Computed values

We ran the study of doping limits (r2SCAN, against HSE06's band edges) on monoclinic MgBe2S3 [Cc] and found that its n-type Fermi-level pinning position below the conduction band edge is 0.22 eV and its p-type dopability limit above the valence band edge is 0.07 eV.
We ran the study of doping limits (r2SCAN, against HSE06's band edges) on tetragonal BiAl2S4 [P4/nnc] and found that its n-type Fermi-level pinning position below the conduction band edge is 0.58 eV.
When CuAu-I ordered In0.5Ga0.5As is calculated with the study of doping limits (r2SCAN+rVV10, against HSE06's band edges), the n-type Fermi-level pinning position below the conduction band edge is -0.78 eV and the p-type dopability limit above the valence band edge is -0.67 eV.
We ran the study of doping limits (r2SCAN, against HSE06's band edges) on tetragonal Na2Li4SbAs [I4_1/amd] and found that its n-type Fermi-level pinning position below the conduction band edge is 0.49 eV.
When WMoSe2S2 [P3m1] is calculated with the study of doping limits (r2SCAN+rVV10, against HSE06's band edges), the n-type Fermi-level pinning position below the conduction band edge is -0.95 eV.
When rhombohedral ordered Hg0.2Cd0.8Te [R3m] is calculated with the study of doping limits (r2SCAN+rVV10, against HSE06's band edges), the n-type Fermi-level pinning position below the conduction band edge is -0.15 eV, the p-type dopability limit above the valence band edge is -0.22 eV and the doping limit (lesser of n-type and p-type) is -0.22 eV.
We ran the study of doping limits (r2SCAN, against HSE06's band edges) on Rh2O3(II)-type Ga2O3 and found that its n-type Fermi-level pinning position below the conduction band edge is -0.45 eV, its p-type dopability limit above the valence band edge is 1.64 eV and its doping limit (lesser of n-type and p-type) is -0.45 eV.
When Bi4Cu4S9 [Pnma] is calculated with the study of doping limits (r2SCAN, against HSE06's band edges), the n-type Fermi-level pinning position below the conduction band edge is 0.65 eV, the p-type dopability limit above the valence band edge is 0.38 eV and the higher of the two doping limits, each measured into the gap from its band edge is 0.65 eV.